{"compound": "hexagonal Co3Ti", "space_group": "P63/mmc, hexagonal", "system": "(0001) face, thickness t = 14.4 Å", "method": "GGA-PBEsol", "electron work function [eV]": 4.86}
{"compound": "Hf3NiGe2", "space_group": "Pnma", "system": "(001) surface, 10.2 Å film", "method": "HSE", "electron work function [eV]": 4.26}
{"compound": "ZrIrAs", "space_group": "Imm2", "system": "(100) surface, 4.1 Å film", "method": "r²SCAN", "electron work function [eV]": 4.35}
{"compound": "rhombohedral Pd6La2B", "space_group": "R-3m, rhombohedral", "system": "(0001) face, thickness t = 10.3 Å", "method": "r²SCAN", "remark": "doubtful", "electron work function [eV]": 3.82}
{"compound": "tetragonal In4Pd5Zr", "space_group": "P4/mmm, tetragonal", "system": "(110) face, thickness t = 4.7 Å", "method": "HSE", "electron work function [eV]": 4.27}
{"compound": "Ni2PdZr2", "system": "(100) slab, ca. 10 Å thick, in the ordered crystal's own setting, outermost Ni sites occupied by Fe", "method": "GGA-PBEsol", "electron work function [eV]": 3.77}
{"compound": "W5Si3-type pentavanadium trisilicide", "system": "(101) face, thickness t = 10.4 Å", "method": "GGA-PBEsol", "electron work function [eV]": 4.33}
{"compound": "PtSe4", "system": "Pd substitutional on Pt (PdPt) in a sheet, sublattice concentration 1/4", "method": "r2SCAN+rVV10", "electron work function [eV]": 5.18}
{"compound": "monoclinic GaAg2S3", "space_group": "Cc, monoclinic", "system": "(010) face, thickness t = 17.9 Å", "method": "GGA-PBEsol", "electron work function [eV]": 5.97}
{"compound": "V2ZrTe6", "system": "2D sheet", "method": "GGA-PBEsol", "electron work function [eV]": 4.74}
{"compound": "Ni7Cu2", "space_group": "P-62m", "system": "(10-10) surface, 11.7 Å film", "method": "r²SCAN", "electron work function [eV]": 4.87}
{"compound": "V2Mo2Al3", "space_group": "R-3m", "system": "(0001) surface, 12.3 Å film", "method": "HSE", "electron work function [eV]": 4.34}
{"compound": "tetragonal WNbO4", "space_group": "I41md, tetragonal", "system": "(110) face, thickness t = 4.9 Å", "method": "HSE", "electron work function [eV]": 4.96}
{"compound": "orthorhombic IrFe2", "space_group": "Cmcm, orthorhombic", "system": "(001) face, thickness t = 6.0 Å", "method": "GGA-PBEsol", "remark": "not the ground state; doubtful", "electron work function [eV]": 5.09}
{"compound": "U2RhC2", "space_group": "I4/mmm", "system": "(001) surface, 6.2 Å film", "method": "mBEEF", "remark": "doubtful", "electron work function [eV]": 3.19}
{"compound": "Co4CuAl5", "space_group": "P4/mmm", "system": "(101) surface, 11.1 Å film", "method": "r²SCAN", "electron work function [eV]": 4.18}
{"compound": "rhombohedral Mg2BaLi2Si2", "space_group": "R-3m, rhombohedral", "system": "(10-10) face, thickness t = 5.2 Å", "method": "HSE", "remark": "doubtful", "electron work function [eV]": 2.68}
{"compound": "hexagonal Cu4ScLa", "space_group": "P6/mmm, hexagonal", "system": "(10-10) face, thickness t = 11.0 Å", "method": "HSE", "electron work function [eV]": 3.89}
{"compound": "hexagonal SnInY4C2", "space_group": "P-6m2, hexagonal", "system": "(11-20) face, thickness t = 8.9 Å", "method": "GGA-PBEsol", "electron work function [eV]": 2.72}
{"compound": "orthorhombic Zn6Cu5Pd", "space_group": "Cmmm, orthorhombic", "system": "(010) face, thickness t = 17.2 Å", "method": "HSE", "electron work function [eV]": 4.33}
{"compound": "tetragonal AuNi2Zr2", "space_group": "P4/mbm, tetragonal", "system": "(100) face, thickness t = 10.4 Å", "method": "GGA-PBEsol", "electron work function [eV]": 3.68}
{"compound": "rhombohedral tantalum ditelluride", "space_group": "R3m, rhombohedral", "system": "2D sheet, 2-layer-thick film", "method": "r2SCAN+rVV10", "electron work function [eV]": 5.10}
{"compound": "CoPt2Ni", "space_group": "R-3m", "system": "(11-20) surface, 12.0 Å film", "method": "r2SCAN+rVV10", "electron work function [eV]": 4.84}
{"compound": "tetragonal V2Se", "space_group": "P4/nmm, tetragonal", "system": "2D sheet, 2-layer-thick film", "method": "HSE06+D3(BJ)", "electron work function [eV]": 4.04}
{"compound": "WInO4", "space_group": "Cmmm", "system": "(010) surface, 3.5 Å film", "method": "HSEsol", "electron work function [eV]": 4.19}
{"compound": "tetragonal NbZr2HfN4", "space_group": "P4/mmm, tetragonal", "system": "(110) face, thickness t = 9.0 Å", "method": "GGA-PBEsol", "electron work function [eV]": 2.46}
{"compound": "orthorhombic cerium monosilicide", "space_group": "Pnma, orthorhombic", "system": "(010) face, thickness t = 5.8 Å", "method": "GGA-PBEsol", "electron work function [eV]": 3.24}
{"compound": "Ru4Ni3", "space_group": "C2/m", "system": "(100) surface, 8.5 Å film", "method": "r²SCAN", "electron work function [eV]": 4.61}
{"compound": "SrPt2GaAl", "space_group": "I-4m2", "system": "(100) surface, 4.2 Å film", "method": "r²SCAN", "electron work function [eV]": 3.39}
{"compound": "tetragonal GaInZn2Sr", "space_group": "I4mm, tetragonal", "system": "(100) face, thickness t = 4.4 Å", "method": "r²SCAN", "electron work function [eV]": 3.45}
{"compound": "damiaoite (In2Pt)", "system": "(311) face, thickness t = 9.6 Å", "method": "r2SCAN+SOC", "electron work function [eV]": 4.45}
{"compound": "tetragonal UPTe", "space_group": "I4/mmm, tetragonal", "system": "(100) face, thickness t = 8.0 Å", "method": "GGA-PBEsol", "electron work function [eV]": 4.90}